Simulation summary

Compound & Space group & Theory & Result \\
\hline
tetragonal ordered Fe₂As₀.₅P₀.₅ & P4mm & DFT-PBE & density of states within about 0.4 eV of the Fermi level 1.008 states/eV per atom; largest spin moment on one atom 2.174 μB \\
trigonal SbTaC₂ & P3m1 & r²SCAN+rVV10 & density of states within about 0.4 eV of the Fermi level 0.213 states/eV per atom \\